Task: estimate the r²SCAN+rVV10 result for the reaction Si-H* + MoO2Br2 → Si-Br* + MoHO2Br on dimerized Si(100)-(2×1) surface saturated with one H atom per dimer atom (1.18 nm² supercell).
Answer: Si–Br separation at the saddle point for the bond that forms 2.67 angstrom, Mo–H separation at the saddle point for the bond that forms 1.82 angstrom, dTS(Si–H) of the bond cleaved in the reaction 1.73 angstrom and lower bound on the imaginary frequency along the reaction coordinate at the transition state 54 cm⁻¹